## La₂NBrCl₂ (Ima2), temperature: 300
Boltzmann equation in PET-MAD, on a structure that the potential relaxed and DFT didn't results
direction-averaged lattice thermal conductivity at 300 K from the phonon BTE with a machine-learning interatomic potential: 1.15 W/m-K
lattice thermal conductivity along the most conductive direction at 300 K from the Boltzmann transport equation with a machine-learned potential: 2.17 W/m-K
lattice thermal conductivity along the least conductive direction at 300 K (BTE, machine-learned potential): 0.57 W/m-K
lattice thermal conductivity anisotropy ratio κ_max/κ_min at 300 K (BTE, machine-learned potential): 3.85
mean lattice contribution to the thermal conductivity at 300 K with all elements monoisotopic (Boltzmann equation, machine-learnt potential): 1.16 W/m-K
mean frequency-normalised phonon linewidth at 300 K from MLIP-based Boltzmann transport: 4.2 %

## AgIn₂S₃Br (Imm2), temperature: 300
Boltzmann equation in PET-MAD, on a structure that the potential relaxed and DFT didn't results
direction-averaged lattice thermal conductivity at 300 K from the phonon BTE with a machine-learning interatomic potential: 0.84 W/m-K
lattice thermal conductivity along the most conductive direction at 300 K from the Boltzmann transport equation with a machine-learned potential: 0.90 W/m-K
lattice thermal conductivity along the least conductive direction at 300 K (BTE, machine-learned potential): 0.73 W/m-K
lattice thermal conductivity anisotropy ratio κ_max/κ_min at 300 K (BTE, machine-learned potential): 1.23
mean lattice contribution to the thermal conductivity at 300 K with all elements monoisotopic (Boltzmann equation, machine-learnt potential): 0.84 W/m-K
mean frequency-normalised phonon linewidth at 300 K from MLIP-based Boltzmann transport: 5.5 %

## lithium scandium tetrafluoride (I4₁/a), temperature: 300
Boltzmann equation in PET-MAD (on a structure that the potential relaxed and DFT didn't) results
direction-averaged lattice thermal conductivity at 300 K from the phonon BTE with a machine-learning interatomic potential: 5.10 W/m-K
lattice thermal conductivity along the most conductive direction at 300 K from the Boltzmann transport equation with a machine-learned potential: 5.20 W/m-K
lattice thermal conductivity along the least conductive direction at 300 K (BTE, machine-learned potential): 5.10 W/m-K
lattice thermal conductivity anisotropy ratio κ_max/κ_min at 300 K (BTE, machine-learned potential): 1.03
mean lattice contribution to the thermal conductivity at 300 K with all elements monoisotopic (Boltzmann equation, machine-learnt potential): 5.10 W/m-K
mean frequency-normalised phonon linewidth at 300 K from MLIP-based Boltzmann transport: 3.3 %

## KLi₃TiSe₄ (R3m), temperature: 300
Boltzmann equation in PET-MAD (on a structure that the potential relaxed and DFT didn't) results
direction-averaged lattice thermal conductivity at 300 K from the phonon BTE with a machine-learning interatomic potential: 1.30 W/m-K
lattice thermal conductivity along the most conductive direction at 300 K from the Boltzmann transport equation with a machine-learned potential: 1.40 W/m-K
lattice thermal conductivity along the least conductive direction at 300 K (BTE, machine-learned potential): 1.20 W/m-K
lattice thermal conductivity anisotropy ratio κ_max/κ_min at 300 K (BTE, machine-learned potential): 1.18
mean lattice contribution to the thermal conductivity at 300 K with all elements monoisotopic (Boltzmann equation, machine-learnt potential): 1.30 W/m-K
mean frequency-normalised phonon linewidth at 300 K from MLIP-based Boltzmann transport: 4.0 %

## Ba2CdAs2 (Cmc21), temperature: 300
Boltzmann equation in PET-MAD, on a structure that the potential relaxed and DFT didn't results
direction-averaged lattice thermal conductivity at 300 K from the phonon BTE with a machine-learning interatomic potential: 1.16 W/m-K
lattice thermal conductivity along the most conductive direction at 300 K from the Boltzmann transport equation with a machine-learned potential: 1.61 W/m-K
lattice thermal conductivity along the least conductive direction at 300 K (BTE, machine-learned potential): 0.80 W/m-K
lattice thermal conductivity anisotropy ratio κ_max/κ_min at 300 K (BTE, machine-learned potential): 2.02
mean lattice contribution to the thermal conductivity at 300 K with all elements monoisotopic (Boltzmann equation, machine-learnt potential): 1.17 W/m-K
mean frequency-normalised phonon linewidth at 300 K from MLIP-based Boltzmann transport: 2.7 %

## BaSrMg₄N₄ (P3̄m1), temperature: 300
Boltzmann equation in PET-OMAD (on a structure that the potential relaxed and DFT didn't) results
direction-averaged lattice thermal conductivity at 300 K from the phonon BTE with a machine-learning interatomic potential: 5.10 W/m-K
lattice thermal conductivity along the most conductive direction at 300 K from the Boltzmann transport equation with a machine-learned potential: 6.30 W/m-K
lattice thermal conductivity along the least conductive direction at 300 K (BTE, machine-learned potential): 2.60 W/m-K
lattice thermal conductivity anisotropy ratio κ_max/κ_min at 300 K (BTE, machine-learned potential): 2.45
mean lattice contribution to the thermal conductivity at 300 K with all elements monoisotopic (Boltzmann equation, machine-learnt potential): 5.10 W/m-K
mean frequency-normalised phonon linewidth at 300 K from MLIP-based Boltzmann transport: 2.3 %

## ZrTiCl₄ (Pmmn), temperature: 300
Boltzmann equation in PET-MAD, on a structure that the potential relaxed and DFT didn't results
direction-averaged lattice thermal conductivity at 300 K from the phonon BTE with a machine-learning interatomic potential: 13.84 W/m-K
mean lattice contribution to the thermal conductivity at 300 K with all elements monoisotopic (Boltzmann equation, machine-learnt potential): 14.43 W/m-K
mean frequency-normalised phonon linewidth at 300 K from MLIP-based Boltzmann transport: 1.0 %
fractional contribution of the wave-like channel to κph at T = 300 K from the BTE using a machine-learning potential (MLP): 0.0 %
τ_4ph⁻¹/τ_tot⁻¹ for heat-carrying phonons at T = 300 K (machine-learned potential, Boltzmann equation): 6 %
mean free path above which phonons carry half of the heat at 300 K (Boltzmann transport, machine-learned potential): 67.4 nm

## LuSF (P4/nmm), temperature: 300
Boltzmann equation in PET-MAD, on a structure that the potential relaxed and DFT didn't results
direction-averaged lattice thermal conductivity at 300 K from the phonon BTE with a machine-learning interatomic potential: 4.68 W/m-K
lattice thermal conductivity along the most conductive direction at 300 K from the Boltzmann transport equation with a machine-learned potential: 5.28 W/m-K
lattice thermal conductivity along the least conductive direction at 300 K (BTE, machine-learned potential): 3.49 W/m-K
lattice thermal conductivity anisotropy ratio κ_max/κ_min at 300 K (BTE, machine-learned potential): 1.51
mean lattice contribution to the thermal conductivity at 300 K with all elements monoisotopic (Boltzmann equation, machine-learnt potential): 4.69 W/m-K
mean frequency-normalised phonon linewidth at 300 K from MLIP-based Boltzmann transport: 2.8 %

## BaPtS2 (Cmcm), temperature: 300
Boltzmann equation in PET-MAD (on a structure that the potential relaxed and DFT didn't) results
direction-averaged lattice thermal conductivity at 300 K from the phonon BTE with a machine-learning interatomic potential: 1.60 W/m-K
lattice thermal conductivity along the most conductive direction at 300 K from the Boltzmann transport equation with a machine-learned potential: 2.30 W/m-K
lattice thermal conductivity along the least conductive direction at 300 K (BTE, machine-learned potential): 1.10 W/m-K
lattice thermal conductivity anisotropy ratio κ_max/κ_min at 300 K (BTE, machine-learned potential): 2.17
mean lattice contribution to the thermal conductivity at 300 K with all elements monoisotopic (Boltzmann equation, machine-learnt potential): 1.60 W/m-K
mean frequency-normalised phonon linewidth at 300 K from MLIP-based Boltzmann transport: 3.6 %

## BaAg2Hg2O4 (P4/nbm), temperature: 300
Boltzmann equation in PET-MAD, on a structure that the potential relaxed and DFT didn't results
direction-averaged lattice thermal conductivity at 300 K from the phonon BTE with a machine-learning interatomic potential: 1.37 W/m-K
lattice thermal conductivity along the most conductive direction at 300 K from the Boltzmann transport equation with a machine-learned potential: 1.54 W/m-K
lattice thermal conductivity along the least conductive direction at 300 K (BTE, machine-learned potential): 1.28 W/m-K
lattice thermal conductivity anisotropy ratio κ_max/κ_min at 300 K (BTE, machine-learned potential): 1.20
mean lattice contribution to the thermal conductivity at 300 K with all elements monoisotopic (Boltzmann equation, machine-learnt potential): 1.37 W/m-K
mean frequency-normalised phonon linewidth at 300 K from MLIP-based Boltzmann transport: 4.3 %

## dysprosium pyrogermanate (P2₁/c), temperature: 300
Boltzmann equation in PET-OMat, on a structure that the potential relaxed and DFT didn't results
direction-averaged lattice thermal conductivity at 300 K from the phonon BTE with a machine-learning interatomic potential: 1.56 W/m-K
lattice thermal conductivity along the most conductive direction at 300 K from the Boltzmann transport equation with a machine-learned potential: 1.80 W/m-K
lattice thermal conductivity along the least conductive direction at 300 K (BTE, machine-learned potential): 1.40 W/m-K
lattice thermal conductivity anisotropy ratio κ_max/κ_min at 300 K (BTE, machine-learned potential): 1.29
mean lattice contribution to the thermal conductivity at 300 K with all elements monoisotopic (Boltzmann equation, machine-learnt potential): 1.56 W/m-K
mean frequency-normalised phonon linewidth at 300 K from MLIP-based Boltzmann transport: 3.3 %

## rutile hafnia (P4₂/mnm), temperature: 300
Boltzmann equation in PET-MAD (on a structure that the potential relaxed and DFT didn't) results
direction-averaged lattice thermal conductivity at 300 K from the phonon BTE with a machine-learning interatomic potential: 25.02 W/m-K
observed: HfO2 (phase not stated): thermal conductivity = 1.1 W/(m K) (298 K)

## LuSeF (P4/nmm), temperature: 300
Boltzmann equation in PET-MAD, on a structure that the potential relaxed and DFT didn't results
direction-averaged lattice thermal conductivity at 300 K from the phonon BTE with a machine-learning interatomic potential: 2.52 W/m-K
lattice thermal conductivity along the most conductive direction at 300 K from the Boltzmann transport equation with a machine-learned potential: 3.26 W/m-K
lattice thermal conductivity along the least conductive direction at 300 K (BTE, machine-learned potential): 1.04 W/m-K
lattice thermal conductivity anisotropy ratio κ_max/κ_min at 300 K (BTE, machine-learned potential): 3.12
mean lattice contribution to the thermal conductivity at 300 K with all elements monoisotopic (Boltzmann equation, machine-learnt potential): 2.54 W/m-K
mean frequency-normalised phonon linewidth at 300 K from MLIP-based Boltzmann transport: 3.6 %

## CaUO4 (R-3m), temperature: 300
Boltzmann equation in PET-OMat, on a structure that the potential relaxed and DFT didn't results
direction-averaged lattice thermal conductivity at 300 K from the phonon BTE with a machine-learning interatomic potential: 7.27 W/m-K
lattice thermal conductivity along the most conductive direction at 300 K from the Boltzmann transport equation with a machine-learned potential: 8.19 W/m-K
lattice thermal conductivity along the least conductive direction at 300 K (BTE, machine-learned potential): 5.42 W/m-K
lattice thermal conductivity anisotropy ratio κ_max/κ_min at 300 K (BTE, machine-learned potential): 1.51
mean lattice contribution to the thermal conductivity at 300 K with all elements monoisotopic (Boltzmann equation, machine-learnt potential): 7.29 W/m-K
mean frequency-normalised phonon linewidth at 300 K from MLIP-based Boltzmann transport: 2.4 %

## SrCa2I6 (P-31m), temperature: 300
Boltzmann equation in PET-MAD, on a structure that the potential relaxed and DFT didn't results
direction-averaged lattice thermal conductivity at 300 K from the phonon BTE with a machine-learning interatomic potential: 0.63 W/m-K
lattice thermal conductivity along the most conductive direction at 300 K from the Boltzmann transport equation with a machine-learned potential: 0.65 W/m-K
lattice thermal conductivity along the least conductive direction at 300 K (BTE, machine-learned potential): 0.61 W/m-K
lattice thermal conductivity anisotropy ratio κ_max/κ_min at 300 K (BTE, machine-learned potential): 1.05
mean lattice contribution to the thermal conductivity at 300 K with all elements monoisotopic (Boltzmann equation, machine-learnt potential): 0.64 W/m-K
mean frequency-normalised phonon linewidth at 300 K from MLIP-based Boltzmann transport: 3.9 %

## Cs₃K₂ThP₃ (C2/m), temperature: 300
Boltzmann equation in PET-MAD, on a structure that the potential relaxed and DFT didn't results
direction-averaged lattice thermal conductivity at 300 K from the phonon BTE with a machine-learning interatomic potential: 0.38 W/m-K
lattice thermal conductivity along the most conductive direction at 300 K from the Boltzmann transport equation with a machine-learned potential: 0.46 W/m-K
lattice thermal conductivity along the least conductive direction at 300 K (BTE, machine-learned potential): 0.32 W/m-K
lattice thermal conductivity anisotropy ratio κ_max/κ_min at 300 K (BTE, machine-learned potential): 1.43
mean lattice contribution to the thermal conductivity at 300 K with all elements monoisotopic (Boltzmann equation, machine-learnt potential): 0.38 W/m-K
mean frequency-normalised phonon linewidth at 300 K from MLIP-based Boltzmann transport: 4.7 %

## Be₂PdS₃ (P4₂/mmc), temperature: 300
Boltzmann equation in PET-MAD, on a structure that the potential relaxed and DFT didn't results
direction-averaged lattice thermal conductivity at 300 K from the phonon BTE with a machine-learning interatomic potential: 45.47 W/m-K
lattice thermal conductivity along the most conductive direction at 300 K from the Boltzmann transport equation with a machine-learned potential: 60.02 W/m-K
lattice thermal conductivity along the least conductive direction at 300 K (BTE, machine-learned potential): 16.37 W/m-K
lattice thermal conductivity anisotropy ratio κ_max/κ_min at 300 K (BTE, machine-learned potential): 3.67
mean lattice contribution to the thermal conductivity at 300 K with all elements monoisotopic (Boltzmann equation, machine-learnt potential): 49.34 W/m-K
mean frequency-normalised phonon linewidth at 300 K from MLIP-based Boltzmann transport: 0.3 %

## NaCu₃TiSe₄ (P4̄3m), temperature: 300
Boltzmann equation in PET-MAD, on a structure that the potential relaxed and DFT didn't results
direction-averaged lattice thermal conductivity at 300 K from the phonon BTE with a machine-learning interatomic potential: 1.74 W/m-K
lattice thermal conductivity along the most conductive direction at 300 K from the Boltzmann transport equation with a machine-learned potential: 1.74 W/m-K
lattice thermal conductivity along the least conductive direction at 300 K (BTE, machine-learned potential): 1.74 W/m-K
lattice thermal conductivity anisotropy ratio κ_max/κ_min at 300 K (BTE, machine-learned potential): 1.00
mean lattice contribution to the thermal conductivity at 300 K with all elements monoisotopic (Boltzmann equation, machine-learnt potential): 1.76 W/m-K
mean frequency-normalised phonon linewidth at 300 K from MLIP-based Boltzmann transport: 3.5 %

## lanthanum oxyfluoride (F4̄3m), temperature: 300
Boltzmann equation in PET-MAD (on a structure that the potential relaxed and DFT didn't) results
direction-averaged lattice thermal conductivity at 300 K from the phonon BTE with a machine-learning interatomic potential: 7.80 W/m-K
lattice thermal conductivity along the most conductive direction at 300 K from the Boltzmann transport equation with a machine-learned potential: 7.80 W/m-K
lattice thermal conductivity along the least conductive direction at 300 K (BTE, machine-learned potential): 7.80 W/m-K
lattice thermal conductivity anisotropy ratio κ_max/κ_min at 300 K (BTE, machine-learned potential): 1.00
mean lattice contribution to the thermal conductivity at 300 K with all elements monoisotopic (Boltzmann equation, machine-learnt potential): 7.80 W/m-K
mean frequency-normalised phonon linewidth at 300 K from MLIP-based Boltzmann transport: 3.4 %

## NaCdP (F4̄3m), temperature: 300, grain: 50
Boltzmann equation in PET-MAD, on a structure that the potential relaxed and DFT didn't results
direction-averaged lattice thermal conductivity at 300 K from the phonon BTE with a machine-learning interatomic potential: 3.16 W/m-K
lattice thermal conductivity along the most conductive direction at 300 K from the Boltzmann transport equation with a machine-learned potential: 3.16 W/m-K
lattice thermal conductivity along the least conductive direction at 300 K (BTE, machine-learned potential): 3.16 W/m-K
lattice thermal conductivity anisotropy ratio κ_max/κ_min at 300 K (BTE, machine-learned potential): 1.00
mean lattice contribution to the thermal conductivity at 300 K with all elements monoisotopic (Boltzmann equation, machine-learnt potential): 3.19 W/m-K
mean frequency-normalised phonon linewidth at 300 K from MLIP-based Boltzmann transport: 3.1 %

## ZrIBr (P6̄m2), temperature: 300
Boltzmann equation in PET-MAD, on a structure that the potential relaxed and DFT didn't results
direction-averaged lattice thermal conductivity at 300 K from the phonon BTE with a machine-learning interatomic potential: 9.47 W/m-K
lattice thermal conductivity along the most conductive direction at 300 K from the Boltzmann transport equation with a machine-learned potential: 14.10 W/m-K
lattice thermal conductivity along the least conductive direction at 300 K (BTE, machine-learned potential): 0.19 W/m-K
lattice thermal conductivity anisotropy ratio κ_max/κ_min at 300 K (BTE, machine-learned potential): 73.96
mean lattice contribution to the thermal conductivity at 300 K with all elements monoisotopic (Boltzmann equation, machine-learnt potential): 9.62 W/m-K
mean frequency-normalised phonon linewidth at 300 K from MLIP-based Boltzmann transport: 1.1 %

## TiFeOsSi (P4/nmm), temperature: 300
Boltzmann equation in PET-OMat, on a structure that the potential relaxed and DFT didn't results
direction-averaged lattice thermal conductivity at 300 K from the phonon BTE with a machine-learning interatomic potential: 17.37 W/m-K
lattice thermal conductivity along the most conductive direction at 300 K from the Boltzmann transport equation with a machine-learned potential: 18.97 W/m-K
lattice thermal conductivity along the least conductive direction at 300 K (BTE, machine-learned potential): 14.17 W/m-K
lattice thermal conductivity anisotropy ratio κ_max/κ_min at 300 K (BTE, machine-learned potential): 1.34
mean lattice contribution to the thermal conductivity at 300 K with all elements monoisotopic (Boltzmann equation, machine-learnt potential): 18.08 W/m-K
mean frequency-normalised phonon linewidth at 300 K from MLIP-based Boltzmann transport: 0.5 %

## Sr4PdO5 (C2/c), temperature: 300
Boltzmann equation in PET-MAD, on a structure that the potential relaxed and DFT didn't results
direction-averaged lattice thermal conductivity at 300 K from the phonon BTE with a machine-learning interatomic potential: 3.74 W/m-K
lattice thermal conductivity along the most conductive direction at 300 K from the Boltzmann transport equation with a machine-learned potential: 3.96 W/m-K
lattice thermal conductivity along the least conductive direction at 300 K (BTE, machine-learned potential): 3.51 W/m-K
lattice thermal conductivity anisotropy ratio κ_max/κ_min at 300 K (BTE, machine-learned potential): 1.13
mean lattice contribution to the thermal conductivity at 300 K with all elements monoisotopic (Boltzmann equation, machine-learnt potential): 3.76 W/m-K
mean frequency-normalised phonon linewidth at 300 K from MLIP-based Boltzmann transport: 3.4 %

## Cd₂Pt₃O₈ (P6₃mc), temperature: 300
Boltzmann equation in PET-MAD, on a structure that the potential relaxed and DFT didn't results
direction-averaged lattice thermal conductivity at 300 K from the phonon BTE with a machine-learning interatomic potential: 8.78 W/m-K
mean lattice contribution to the thermal conductivity at 300 K with all elements monoisotopic (Boltzmann equation, machine-learnt potential): 8.90 W/m-K
mean frequency-normalised phonon linewidth at 300 K from MLIP-based Boltzmann transport: 1.1 %
τ_4ph⁻¹/τ_tot⁻¹ for heat-carrying phonons at T = 300 K (machine-learned potential, Boltzmann equation): 6 %
mean free path above which phonons carry half of the heat at 300 K (Boltzmann transport, machine-learned potential): 73.0 nm

## scheelite-type barium tungstate (I4₁/a), temperature: 300
Boltzmann equation in PET-MAD, on a structure that the potential relaxed and DFT didn't results
direction-averaged lattice thermal conductivity at 300 K from the phonon BTE with a machine-learning interatomic potential: 2.38 W/m-K
lattice thermal conductivity along the most conductive direction at 300 K from the Boltzmann transport equation with a machine-learned potential: 2.60 W/m-K
lattice thermal conductivity along the least conductive direction at 300 K (BTE, machine-learned potential): 1.92 W/m-K
lattice thermal conductivity anisotropy ratio κ_max/κ_min at 300 K (BTE, machine-learned potential): 1.35
mean lattice contribution to the thermal conductivity at 300 K with all elements monoisotopic (Boltzmann equation, machine-learnt potential): 2.39 W/m-K
mean frequency-normalised phonon linewidth at 300 K from MLIP-based Boltzmann transport: 2.8 %
observed: thermal conductivity = 3 W/(m K) (tetragonal)

## Pt₂HfSe₄S₂ (P3̄m1), temperature: 300
Boltzmann equation in PET-MAD, on a structure that the potential relaxed and DFT didn't results
direction-averaged lattice thermal conductivity at 300 K from the phonon BTE with a machine-learning interatomic potential: 23.01 W/m-K
lattice thermal conductivity along the most conductive direction at 300 K from the Boltzmann transport equation with a machine-learned potential: 34.32 W/m-K
lattice thermal conductivity along the least conductive direction at 300 K (BTE, machine-learned potential): 0.41 W/m-K
lattice thermal conductivity anisotropy ratio κ_max/κ_min at 300 K (BTE, machine-learned potential): 83.95
mean lattice contribution to the thermal conductivity at 300 K with all elements monoisotopic (Boltzmann equation, machine-learnt potential): 23.98 W/m-K
mean frequency-normalised phonon linewidth at 300 K from MLIP-based Boltzmann transport: 0.9 %

## cubic double perovskite barium zinc tungstate, temperature: 300
Boltzmann equation in PET-MAD, on a structure that the potential relaxed and DFT didn't results
direction-averaged lattice thermal conductivity at 300 K from the phonon BTE with a machine-learning interatomic potential: 4.48 W/m-K
lattice thermal conductivity along the most conductive direction at 300 K from the Boltzmann transport equation with a machine-learned potential: 4.48 W/m-K
lattice thermal conductivity along the least conductive direction at 300 K (BTE, machine-learned potential): 4.48 W/m-K
lattice thermal conductivity anisotropy ratio κ_max/κ_min at 300 K (BTE, machine-learned potential): 1.00
mean lattice contribution to the thermal conductivity at 300 K with all elements monoisotopic (Boltzmann equation, machine-learnt potential): 4.51 W/m-K
mean frequency-normalised phonon linewidth at 300 K from MLIP-based Boltzmann transport: 2.2 %

## Li₂Tm₃PS₄ (R3m), temperature: 300
Boltzmann equation in PET-OMat, on a structure that the potential relaxed and DFT didn't results
direction-averaged lattice thermal conductivity at 300 K from the phonon BTE with a machine-learning interatomic potential: 5.47 W/m-K
lattice thermal conductivity along the most conductive direction at 300 K from the Boltzmann transport equation with a machine-learned potential: 7.26 W/m-K
lattice thermal conductivity along the least conductive direction at 300 K (BTE, machine-learned potential): 1.87 W/m-K
lattice thermal conductivity anisotropy ratio κ_max/κ_min at 300 K (BTE, machine-learned potential): 3.88
mean lattice contribution to the thermal conductivity at 300 K with all elements monoisotopic (Boltzmann equation, machine-learnt potential): 5.48 W/m-K
mean frequency-normalised phonon linewidth at 300 K from MLIP-based Boltzmann transport: 2.3 %

## KLaSe₂ (I4₁/amd), temperature: 300
Boltzmann equation in PET-MAD, on a structure that the potential relaxed and DFT didn't results
direction-averaged lattice thermal conductivity at 300 K from the phonon BTE with a machine-learning interatomic potential: 2.94 W/m-K
lattice thermal conductivity along the most conductive direction at 300 K from the Boltzmann transport equation with a machine-learned potential: 3.43 W/m-K
lattice thermal conductivity along the least conductive direction at 300 K (BTE, machine-learned potential): 1.95 W/m-K
lattice thermal conductivity anisotropy ratio κ_max/κ_min at 300 K (BTE, machine-learned potential): 1.76
mean lattice contribution to the thermal conductivity at 300 K with all elements monoisotopic (Boltzmann equation, machine-learnt potential): 2.98 W/m-K
mean frequency-normalised phonon linewidth at 300 K from MLIP-based Boltzmann transport: 2.6 %

## Ga₂MoO₆ (P4₂/mnm), temperature: 300
Boltzmann equation in PET-MAD, on a structure that the potential relaxed and DFT didn't results
direction-averaged lattice thermal conductivity at 300 K from the phonon BTE with a machine-learning interatomic potential: 5.22 W/m-K
lattice thermal conductivity along the most conductive direction at 300 K from the Boltzmann transport equation with a machine-learned potential: 5.28 W/m-K
lattice thermal conductivity along the least conductive direction at 300 K (BTE, machine-learned potential): 5.09 W/m-K
lattice thermal conductivity anisotropy ratio κ_max/κ_min at 300 K (BTE, machine-learned potential): 1.04
mean lattice contribution to the thermal conductivity at 300 K with all elements monoisotopic (Boltzmann equation, machine-learnt potential): 5.24 W/m-K
mean frequency-normalised phonon linewidth at 300 K from MLIP-based Boltzmann transport: 5.0 %

## Li₂PO₂N (Cmc2₁), temperature: 300
Boltzmann equation in PET-MAD (on a structure that the potential relaxed and DFT didn't) results
direction-averaged lattice thermal conductivity at 300 K from the phonon BTE with a machine-learning interatomic potential: 19.30 W/m-K
lattice thermal conductivity along the most conductive direction at 300 K from the Boltzmann transport equation with a machine-learned potential: 25.10 W/m-K
lattice thermal conductivity along the least conductive direction at 300 K (BTE, machine-learned potential): 14.1 W/m-K
lattice thermal conductivity anisotropy ratio κ_max/κ_min at 300 K (BTE, machine-learned potential): 1.78
mean lattice contribution to the thermal conductivity at 300 K with all elements monoisotopic (Boltzmann equation, machine-learnt potential): 19.50 W/m-K
mean frequency-normalised phonon linewidth at 300 K from MLIP-based Boltzmann transport: 1.0 %

## PtGeS (P213), temperature: 300
Boltzmann equation in PET-OMAD (on a structure that the potential relaxed and DFT didn't) results
direction-averaged lattice thermal conductivity at 300 K from the phonon BTE with a machine-learning interatomic potential: 26.20 W/m-K
lattice thermal conductivity along the most conductive direction at 300 K from the Boltzmann transport equation with a machine-learned potential: 26.20 W/m-K
lattice thermal conductivity along the least conductive direction at 300 K (BTE, machine-learned potential): 26.2 W/m-K
lattice thermal conductivity anisotropy ratio κ_max/κ_min at 300 K (BTE, machine-learned potential): 1.00
mean lattice contribution to the thermal conductivity at 300 K with all elements monoisotopic (Boltzmann equation, machine-learnt potential): 27.10 W/m-K
mean frequency-normalised phonon linewidth at 300 K from MLIP-based Boltzmann transport: 0.4 %